Simulation summary

K2Ga2As2O7 [Imm2] by r2SCAN+rVV10 => computed electronic band gap 3.8 eV
MgGe2Se2 [P-3m1] by HSE06 hybrid DFT => computed electronic band gap 0.6 eV
Nb4WSnC4 [P-6m2] by r2SCAN meta-GGA => computed electronic band gap 0.0 eV
RaGaBO4 [I-4] by HSE06 hybrid DFT => computed electronic band gap 5.5 eV